Calculated properties

wurtzite GaN (P63mc), Cd on Ga's site next to Mg on Ga's site, charge 0, spin 1, about Cs symmetry, nucleus: N with 2 Ga at 1.92 Å, 1 Mg at 2.06 Å and 1 Cd at 2.21 Å, with the most spin by r²SCAN on HSE06 geometries (remark: in a test radical the isotropic part was over 25% off the all-electron value) => isotropic ¹⁴N hyperfine coupling a 16.5 MHz, axial ¹⁴N hyperfine coupling b (A∥ = a + 2b) 11.2 MHz
AlN, Li substituting for Al neighboring Ga substituting for Al, charge +1, spin 3/2, about Cs symmetry, nucleus: N with 3 Al at 1.89 to 1.92 Å and 1 Li at 2.09 Å, with the most spin, mean of 2 alike by HSE => isotropic ¹⁴N hyperfine coupling a 6.17 MHz, axial ¹⁴N hyperfine coupling b (A∥ = a + 2b) 11.2 MHz, quadrupole coupling eQVzz/h of ¹⁴N 5.43 MHz, field-gradient asymmetry η 0.01, net spin on the atom (in its Voronoi cell) 0.720 electrons, net s spin on the atom (in its PAW sphere) 0.016 electrons
bixbyite Y2O3, N substituting for O neighboring N substituting for O, charge +2, spin 1, about C2 symmetry, nucleus: N with 1 N at 1.27 Å and 3 Y at 2.36 to 2.58 Å, part of the defect and with the most spin, mean of 2 alike by DD-PBE0 on HSE06 geometries => isotropic ¹⁴N hyperfine coupling a 10.8 MHz, axial ¹⁴N hyperfine coupling b (A∥ = a + 2b) -11.1 MHz, quadrupole coupling eQVzz/h of ¹⁴N 0.78 MHz, net spin on the atom (in its Voronoi cell) 0.862 electrons
HfSiO4 (I4_1/amd, No. 141), N substituting for O neighboring N substituting for O, charge -1, spin 1/2, about C1 symmetry, nucleus: N with 1 Si at 1.65 Å and 2 Hf at 2.03 to 2.19 Å, part of the defect, 2.74 Å from the atom with the most spin by PBEsol on HSE06 geometries (remark: this charge is never the stable one) => isotropic ¹⁴N hyperfine coupling a 10.4 MHz, axial ¹⁴N hyperfine coupling b (A∥ = a + 2b) 10.8 MHz, quadrupole coupling eQVzz/h of ¹⁴N 1.80 MHz, net spin on the atom (in its Voronoi cell) 0.228 electrons
β-Si3N4, Ge substituting for Si neighboring B substituting for Si, charge 0, spin 1/2, about Cs symmetry, nucleus: N with 1 B at 1.58 Å and 2 Si at 1.73 Å, 2.59 Å from the atom with the most spin, mean of 2 alike by DD-PBE0 on HSE06 geometries => isotropic ¹⁴N hyperfine coupling a 3.25 MHz, axial ¹⁴N hyperfine coupling b (A∥ = a + 2b) 1.70 MHz, quadrupole coupling eQVzz/h of ¹⁴N -2.57 MHz, net spin on the atom (in its Voronoi cell) 0.027 electrons
baddeleyite (ZrO2), Ti substituting for Zr neighboring N substituting for O, charge +2, spin 1/2, on the O site with 3 Zr at a mean 2.09 Å, about C1 symmetry, nucleus: N with 1 O at 1.36 Å, 1 Ti at 2.02 Å and 1 Zr at 2.37 Å, part of the defect and with the most spin by HSE => isotropic ¹⁴N hyperfine coupling a 33.3 MHz, axial ¹⁴N hyperfine coupling b (A∥ = a + 2b) 40.2 MHz, quadrupole coupling eQVzz/h of ¹⁴N -5.70 MHz, field-gradient asymmetry η 0.62, net spin on the atom (in its Voronoi cell) 0.788 electrons, net s spin on the atom (in its PAW sphere) 0.022 electrons
Si2N2O (Cmc21), B on Si's site next to N on O's site, charge +1, spin 1/2, about C1 symmetry, nucleus: N with 1 N at 1.53 Å and 1 Si at 1.75 Å, part of the defect and with the most spin by HSE => isotropic ¹⁴N hyperfine coupling a 20.8 MHz, axial ¹⁴N hyperfine coupling b (A∥ = a + 2b) 42.3 MHz, quadrupole coupling eQVzz/h of ¹⁴N -6.33 MHz, field-gradient asymmetry η 0.45, net spin on the atom (in its Voronoi cell) 0.852 electrons, net s spin on the atom (in its PAW sphere) 0.018 electrons
BN (F-43m), O on N's site next to a vacancy of B, charge 0, spin 1, about C3v symmetry, nucleus: N with 4 B at 1.56 to 1.58 Å, 2.46 Å from the atom with the most spin, mean of 6 alike by HSE => isotropic ¹⁴N hyperfine coupling a 3.08 MHz, axial ¹⁴N hyperfine coupling b (A∥ = a + 2b) 1.13 MHz, quadrupole coupling eQVzz/h of ¹⁴N 0.18 MHz, field-gradient asymmetry η 0.13, net spin on the atom (in its Voronoi cell) 0.035 electrons, net s spin on the atom (in its PAW sphere) 0.003 electrons
theta-Al2O3, Al vacancy neighboring N substituting for O, charge +3, spin 1/2, on the Al site with 4 O at a mean 1.77 Å and the O site with 3 Al at a mean 1.83 Å, about Cs symmetry, nucleus: N with 3 O at 1.32 to 1.34 Å, part of the defect and with the most spin by HSE => isotropic ¹⁴N hyperfine coupling a 124 MHz, axial ¹⁴N hyperfine coupling b (A∥ = a + 2b) 32.0 MHz, quadrupole coupling eQVzz/h of ¹⁴N -5.52 MHz, field-gradient asymmetry η 0.04, net spin on the atom (in its Voronoi cell) 0.498 electrons, net s spin on the atom (in its PAW sphere) 0.044 electrons